DFT results

short-circuited Ir(111)/Hf0.5Zr0.5O2(111)/Ir(111) capacitor with the film in the ferroelectric Pca2_1 phase, 6 cation planes thick, ordered alloy, fcc Ir strained to fit the film, abrupt single-domain model, polarization counted from cubic fluorite, with 1 O added for each outermost cation at its top interface, polarized away from the top interface, at the interface that the polarization points toward; r2SCAN+rVV10 (remark: not checked against measurements); number of contacts from film O to electrode Ir, normalized by interface area: 6.6 per nm²; closest O(film)···Ir(electrode) contact: 2.03 Å; avg. contact length, film O to electrode Ir: 2.08 Å; number of contacts from film Zr to electrode Ir, normalized by interface area: 15.5 per nm²; closest Zr(film)···Ir(electrode) contact: 2.94 Å; avg. contact length, film Zr to electrode Ir: 3.36 Å